Calculated properties

Lu5Si3 [P63/mcm], neutral V_Lu center (8-fold site), 32-atom supercell, Lu-rich conditions; DFT-PBEsol; formation energy: 2.60 eV
Au3Sb2 [R-3m], Ga_Sb center, 1 of 14 replaced; DFT (r2SCAN); D(E) averaged from about 0.4 eV below to about 0.4 eV above EF: 0.421 states/eV per atom
ZrW2MoS8 [Pmm2]; HSE06+D3(BJ) (remark: doubtful: it includes the strain energy of another functional's geometry); E_f: -1.06 eV/atom
Pt7Cu5 [C2], Ga_Pt center (site 3 of 5), 1 of 21 replaced; r2SCAN+rVV10 (remark: doubtful: it includes the strain energy of another functional's geometry); energy of substitution: -1.24 eV
TiSnSb [Fddd]; DFT (r2SCAN); calculated energy gap: 0.00 eV
FeCuAs2O6 [R3]; hybrid DFT (HSE06) (remark: doubtful); net spin moment: 0.30 μB/atom
ZrNi4P2 [P42/mnm], Nb_Zr center, 1 of 4 replaced; rev-vdW-DF2 (remark: doubtful: it includes the strain energy of another functional's geometry); energy of substitution: 1.39 eV
Ga5PAs2Sb2 [I-4m2], (100) surface, 8.2 Å film; DFT (r2SCAN); calculated energy gap: 0.81 eV
Ca2Au10AlGa [P-4m2]; DFT (r2SCAN); D_calc: 13.37 g/cm^3; mean nearest-neighbour distance: 2.784 angstrom; a: 7.105 angstrom; unit cell dimension c: 5.282 angstrom; average distance between Ga and its 10 nearest neighbours: 2.849 angstrom; average distance between Al and its 10 nearest neighbours: 2.825 angstrom
Sr2Pd4AuGa3 [P-4m2], neutral V_Sr center, calculated in a cell of 30 atoms; DFT (r2SCAN); average nearest-neighbor outward relaxation at the defect site: -0.099 angstrom; greatest distance moved by any host atom: 0.768 angstrom
Sr3Ca4 [I4/mmm]; r2SCAN+rVV10; E_f: 0.02 eV/atom
Y3MnAlS7 [P63], P substituting for S (site 3 of 3), 1 in 14; PBEsol+DMFT (remark: not the ground state); long-time d-shell moment in the paramagnet (maximum over sites): 4.494 μ_B; maximum short-time (τ = 0) d-shell moment: 4.554 μ_B
MgInGaO4 [Imma], Zn substituting for In, 1 in 4; optB88-vdW; total spin magnetic moment of the cell: 1 μ_B; largest local magnetic moment (spin contribution): 0.181 μ_B
Ti2Mo2Rh [I4/mmm]; DFT (r2SCAN); E_f: -0.51 eV/atom
Hf3TiS3Se5 [Pm], sheet, 1 layer; vdW-DF-cx; ionisation energy: 5.70 eV
LaCN2F(1 1 0) surface [P21/m], 6.3 Å thick; rev-vdW-DF2 (remark: doubtful: the cells may differ in a second way, such as a distortion that only some of them made, so their differences needn't come from the stated change); electron affinity χ: 2.05 eV
TiMn2Pt3 [Cmmm], (010) surface, 5.9 Å film; DFT (LDA) (remark: not the ground state; doubtful); D(E) averaged from about 0.2 eV below to about 0.2 eV above EF: 0.765 states/eV per atom
ZrNbAlC [P-3m1], Si_Al center, 1 of 8 replaced; DFT (r2SCAN); a: 3.214 angstrom; unit cell dimension c: 14.11 angstrom; ⟨dNN⟩ (dopant site, 12-fold coordination): 3.056 angstrom; ΔV/V (per-atom volumes): -0.799 %
Cr3GaTiSe8 [R3m], neutral Ti_Cr center, calculated in a cell of 26 atoms; DFT (r2SCAN); total spin magnetic moment of the cell: 15.96 μ_B; largest local magnetic moment (spin contribution): 2.989 μ_B
ZrNbCAs [P-3m1], (11-20) surface, 5.0 Å film; BEEF-vdW (remark: doubtful: it includes the strain energy of another functional's geometry); surface energy per unit area: 2.17 J/m²
Pt4Ni3Pd3Cu2 [I4/mmm]; DFT-PBEsol; bulk modulus K: 223 GPa
iodargyrite (AgI); HSE06@PBE; calculated energy gap: 2.45 eV [experiment: band gap 2.8 eV (wurtzite, 300 K)]
SrScCuSeTe2(1 1 0) surface [Cmcm], 11.9 Å thick; rev-vdW-DF2; electron affinity χ: 4.02 eV
In6Ga2TeSe7 [Cm]; TM; orientationally averaged effective hole mass (harmonic average): 0.252 mₑ